InRu3Nb2 [No. 123], (110) surface plane, 6.7 Å thick film; HISS (remark: doubtful: it includes the strain energy of another functional's geometry); surface energy: 2.15 J/m²
Y2FeIr4P3 [C222], Co substituting for Ir (site 2 of 3), 1 in 12; vdW-DF-cx; density of electronic states g(E) within roughly 0.4 eV on either side of the Fermi level: 0.445 states/eV per atom; DOS spin polarization near EF: 5.20 %; total spin magnetic moment of the cell: 7.59 μB; maximum spin magnetic moment on a single atom: 2.302 μB
cubic ScN, Rh_Sc defect, 1/27 substitution; rev-vdW-DF2 (remark: doubtful: it includes the strain energy of another functional's geometry); substitution energy E_sub: 4.71 eV
Y2H2BrI3 [No. 156], Vac_I (q = 0) defect (site 1 of 3), 32 atoms per supercell; HSE06+D3(BJ); calculated widest gap in the density of states around EF: 2.092 eV; calculated electronic gap between occupied and empty levels: 1.168 eV; total spin magnetic moment of the cell: 1 μB; maximum spin magnetic moment on a single atom: 0.140 μB
HgAg2Br4 [No. 82]; PET-OMat-S (machine-learned potential); bulk modulus: 10 GPa
Al3CoTa2 [No. 166], W_Ta defect, 1/8 substitution; HSE06 hybrid DFT; substitution energy E_sub: 0.40 eV
Nb3TeCl7 [P-3m1]; rVV10; effective mass of electrons: 5.05 mₑ
KO [Cmce], (110) surface, 7.2 Å film; HSE06 hybrid DFT; calculated energy gap: 2.39 eV